Crystal	Symmetry	Method	Result	lab value
Sr3ZnCoO6	C2/c	r2SCAN+U	slope of Eg versus pressure -15.1 meV/GPa; calculated band gap volume deformation potential 1.90 eV; calculated rate of change of the minimum vertical gap with the natural logarithm of volume 1.94 eV; relative change in magnetic moment per unit volumetric strain, (dM/M)/(dV/V) 1.10; B 126 GPa	-
GeO	Pmn21	r2SCAN+rVV10	slope of Eg versus pressure -169 meV/GPa; calculated band gap volume deformation potential 4.35 eV; calculated rate of change of the minimum vertical gap with the natural logarithm of volume 1.06 eV; B 25.8 GPa	-
β-Na2CuP2O7	-	r2SCAN	slope of Eg versus pressure 6.8 meV/GPa; calculated band gap volume deformation potential -0.32 eV; calculated rate of change of the minimum vertical gap with the natural logarithm of volume -0.29 eV; relative change in magnetic moment per unit volumetric strain, (dM/M)/(dV/V) -0.01; B 46.7 GPa	-
C4H6N4O	P21/c	r2SCAN+rVV10	slope of Eg versus pressure -67.3 meV/GPa; calculated band gap volume deformation potential 1.38 eV; calculated rate of change of the minimum vertical gap with the natural logarithm of volume 1.00 eV; B 20.5 GPa	-
Ag3O2(CO3)2	P21/c	r2SCAN	slope of Eg versus pressure 50.8 meV/GPa; calculated band gap volume deformation potential -2.00 eV; calculated rate of change of the minimum vertical gap with the natural logarithm of volume -0.78 eV; relative change in magnetic moment per unit volumetric strain, (dM/M)/(dV/V) -0.14; B 39.3 GPa	-
K2SnSi3O9	R3	r2SCAN	slope of Eg versus pressure 79.5 meV/GPa; calculated band gap volume deformation potential -3.91 eV; calculated rate of change of the minimum vertical gap with the natural logarithm of volume -3.68 eV; B 49.2 GPa	-
Zn2GeAs4	Pnma	r2SCAN	slope of Eg versus pressure 2.4 meV/GPa; calculated band gap volume deformation potential -0.14 eV; calculated rate of change of the minimum vertical gap with the natural logarithm of volume -1.41 eV; B 58.7 GPa	-
LaAgSn2Se4	P2/m	r2SCAN+rVV10	slope of Eg versus pressure -15.2 meV/GPa; calculated band gap volume deformation potential 0.86 eV; B 57.0 GPa	-
C2H8Co2O8P2	P21/c	r2SCAN+rVV10	slope of Eg versus pressure -19.9 meV/GPa; calculated band gap volume deformation potential 0.94 eV; calculated rate of change of the minimum vertical gap with the natural logarithm of volume 0.93 eV; relative change in magnetic moment per unit volumetric strain, (dM/M)/(dV/V) 0.05; B 47.1 GPa	-
ScSnF5	Immm	r2SCAN	slope of Eg versus pressure -92.3 meV/GPa; calculated band gap volume deformation potential 6.08 eV; calculated rate of change of the minimum vertical gap with the natural logarithm of volume 3.28 eV; B 65.9 GPa	-
GaTaF6	Fm-3m	r2SCAN	slope of Eg versus pressure -561 meV/GPa; calculated band gap volume deformation potential 9.17 eV; calculated rate of change of the minimum vertical gap with the natural logarithm of volume 9.17 eV; B 16.4 GPa	-
antifluorite Li2Te	Fm-3m	r2SCAN	slope of Eg versus pressure -42.9 meV/GPa; calculated band gap volume deformation potential 1.15 eV; calculated rate of change of the minimum vertical gap with the natural logarithm of volume -4.18 eV; B 26.8 GPa	-
scheelite ThGeO4	-	r2SCAN	slope of Eg versus pressure 34.8 meV/GPa; calculated band gap volume deformation potential -6.55 eV; calculated rate of change of the minimum vertical gap with the natural logarithm of volume -6.55 eV; B 189 GPa	bulk modulus 184 GPa (scheelite)
RbBaMnO4	Pnma	r2SCAN+U	slope of Eg versus pressure 10.1 meV/GPa; calculated band gap volume deformation potential -0.55 eV; calculated rate of change of the minimum vertical gap with the natural logarithm of volume -0.61 eV; relative change in magnetic moment per unit volumetric strain, (dM/M)/(dV/V) 0.10; B 54.1 GPa	-
Li2Pb2CuB4O10	C2/c	r2SCAN	slope of Eg versus pressure 1.2 meV/GPa; calculated band gap volume deformation potential -0.07 eV; calculated rate of change of the minimum vertical gap with the natural logarithm of volume -0.22 eV; relative change in magnetic moment per unit volumetric strain, (dM/M)/(dV/V) 0.05; B 58.1 GPa	-
YBiMg2O6	R3	r2SCAN	slope of Eg versus pressure 17.1 meV/GPa; calculated band gap volume deformation potential -2.23 eV; B 130 GPa	-